{"formula": "In2GaSb2As", "sg": "Imm2, no. 44", "xc": "DFT (PBEsol)", "mass density [g/cm³]": 5.627, "average distance from each atom to its closest neighbor [Å]": 2.665, "unit-cell edge length a [Å]": 4.403, "lattice constant b [Å]": 4.424, "lattice parameter c [Å]": 18.72, "average Sb-site bond length (4 nearest neighbors) [Å]": 2.754}
{"formula": "NaFeP2S7", "sg": "C2, no. 5", "xc": "DFT (PBE)", "mass density [g/cm³]": 2.274, "average distance from each atom to its closest neighbor [Å]": 2.159, "unit-cell edge length a [Å]": 8.599, "lattice constant b [Å]": 9.543, "lattice parameter c [Å]": 6.679, "β (conventional cell) [°]": 103.3}
{"formula": "Li-Pt-Cd compound Li2PtCd", "sg": "F-43m, no. 216", "xc": "DFT (PBE)", "mass density [g/cm³]": 8.217, "average distance from each atom to its closest neighbor [Å]": 2.763, "unit-cell edge length a [Å]": 6.381, "average Cd-site bond length (8 nearest neighbors) [Å]": 2.763}
{"formula": "Sn2SSe3", "sg": "P3m1, no. 156", "xc": "PBE+D3(BJ)", "mass density [g/cm³]": 5.652, "average distance from each atom to its closest neighbor [Å]": 2.687, "unit-cell edge length a [Å]": 3.797, "lattice parameter c [Å]": 23.83, "average Sn-site bond length (6 nearest neighbors) [Å]": 2.694}
{"formula": "elpasolite Cs2LiYCl6", "case": "[001] axis strained uniaxially by -0.8%", "xc": "DFT (PBE)", "mass density [g/cm³]": 3.197, "average distance from each atom to its closest neighbor [Å]": 2.858, "shortest center-to-vertex distance in the Cl coordination polyhedron [Å]": 2.620, "distance from Cl to its farthest first-shell neighbor [Å]": 2.676, "mean transverse normal strain [%]": 0.309, "lab value": "unstrained Cs2LiYCl6 (Fm-3m): density = 3.31 g/cm³"}
{"formula": "Zn2NbAsO7", "sg": "C2/m, no. 12", "xc": "DFT (PBEsol)", "mass density [g/cm³]": 4.880, "average distance from each atom to its closest neighbor [Å]": 1.817, "unit-cell edge length a [Å]": 10.72, "lattice constant b [Å]": 8.634, "lattice parameter c [Å]": 6.570, "β (conventional cell) [°]": 113.3}
{"formula": "cubic PbHfO3", "sg": "Pm-3m", "xc": "DFT (PBE)", "mass density [g/cm³]": 10.04, "average distance from each atom to its closest neighbor [Å]": 2.249, "unit-cell edge length a [Å]": 4.154, "average Hf-site bond length (6 nearest neighbors) [Å]": 2.077}
{"formula": "BiAs3Se2Te4", "sg": "R3m, no. 160", "xc": "rev-vdW-DF2", "mass density [g/cm³]": 6.574, "average distance from each atom to its closest neighbor [Å]": 2.875, "unit-cell edge length a [Å]": 4.082, "lattice parameter c [Å]": 57.87, "average As-site bond length (6 nearest neighbors) [Å]": 2.881}
{"formula": "indium gallium antimonide (InGa3Sb4)", "sg": "R3m, no. 160", "xc": "DFT (PBE)", "mass density [g/cm³]": 5.317, "average distance from each atom to its closest neighbor [Å]": 2.711, "unit-cell edge length a [Å]": 4.475, "lattice parameter c [Å]": 43.81, "average Sb-site bond length (4 nearest neighbors) [Å]": 2.741}
{"formula": "scandium indium oxide (ScInO3)", "sg": "R32, no. 155", "case": "R32 ordering, 88% unlike pairs", "xc": "DFT (PBEsol)", "mass density [g/cm³]": 5.648, "average distance from each atom to its closest neighbor [Å]": 2.085, "unit-cell edge length a [Å]": 5.409, "lattice parameter c [Å]": 28.93}
{"formula": "SnSi2O6", "sg": "C2, no. 5", "xc": "DFT (PBEsol)", "mass density [g/cm³]": 3.532, "average distance from each atom to its closest neighbor [Å]": 1.662, "unit-cell edge length a [Å]": 9.200, "lattice constant b [Å]": 4.869, "lattice parameter c [Å]": 5.686, "β (conventional cell) [°]": 90.71}
{"formula": "scandium gallium aluminum oxide (ScGa2AlO6)", "sg": "Cm, no. 8", "xc": "DFT (PBEsol)", "mass density [g/cm³]": 4.672, "average distance from each atom to its closest neighbor [Å]": 1.849, "unit-cell edge length a [Å]": 12.47, "lattice constant b [Å]": 3.080, "lattice parameter c [Å]": 5.839, "β (conventional cell) [°]": 103.0}